Calculated properties

Compound  Space group  System  experiment  Method  Result
ordered Hf0.5Zr0.5Al3(118) slab  I4/mmm  -  -  r2SCAN  γ_surf 1.57 J/m2
ScHfOsIr  F-43m  -  -  r2SCAN  shear modulus of elasticity 109 GPa; tensile modulus 278 GPa
ZnPt3O7  P2/m  temperature: 300  -  r²SCAN+U  κ_l,avg (300 K, isotopically pure, BTE, r²SCAN+U) 28.22 W m-1 K-1; Γ_4ph/Γ_total of heat-carrying phonons at 300 K (r2SCAN+U, BTE) 8.0 %; mean free path at which the normalized cumulative κ_ph reaches 0.5 at 300 K in r²SCAN+U BTE calculations 67.1 nm
ordered Ta0.5Nb0.5Ni3(112) slab  P4/mmm  without spin polarization  -  r2SCAN  WF 4.86 eV
ordered Na0.5Li0.5BC  P-6m2  -  -  r2SCAN  shear modulus of elasticity 129 GPa; tensile modulus 301 GPa
Au4Zn3Al  R-3m  -  -  r2SCAN  mean atomic volume 15.7 Å3/atom
ordered Na1.5Li0.5PdH6  P-4m2  -  -  r²SCAN+rVV10  bulk modulus B_0 27 GPa
AgCu2PSe4  Pmn21  -  -  r2SCAN  bulk modulus B_0 64 GPa
titanium digermanide  P6222  -  TiGe2 (Fddd): band gap = 0 eV (metallic, no gap)  r2SCAN  calculated VBM–CBM gap 0.00 eV
BaNb3O6  P6322  -  -  r2SCAN  density 5.60 g/cm3; formation energy ΔE_cp relative to the most competing phases 41 meV atom⁻¹; E_coh per atom 6.68 eV per atom; DOS at the Fermi level 0.27 per eV per atom
cubic perovskite SrTaO3  Pm-3m  -  -  r²SCAN, for the best-conducting or the mean polarisation  lowest plasmon energy ħω_p (highest-conductivity or averaged polarization) 2.63 eV
Si7Sr4Zn  P3m1  -  -  r2SCAN  shear modulus of elasticity 38 GPa; tensile modulus 93 GPa